With r2SCAN molecular dynamics, we obtain for the recoil ejection of HfCl from the surface of amorphous HfO2 with 6.7 OH per nm², then modified (OH replaced by Cl: 6.7 per nm²) (kick along the outward normal to the group HfCl as a whole, which has 2 Hf-O and 3 Hf-Cl bonds to the surface and whose Hf lies 2.37 Å below the highest atom, 1.19 nm² cell at 0 K, one trajectory after a recoil of 15.26 eV, the departing fragment being the kicked atoms with any ligands that hung on them, less any that have broken away) (remark: a learned potential made the glass) a sphere-integrated spin magnetization of the escaping fragment at 15.14 fs of 0.00 μB, a sphere-integrated spin magnetization of the escaping fragment at 31.43 fs of 0.00 μB, a sphere-integrated spin magnetization of the escaping fragment at 48.28 fs of 0.00 μB, a sphere-integrated spin magnetization of the escaping fragment at 68.64 fs of 0.00 μB, a sphere-integrated spin magnetization of the escaping fragment at 95.64 fs of 0.00 μB and a sphere-integrated spin magnetization of the escaping fragment at 126.54 fs of 0.00 μB.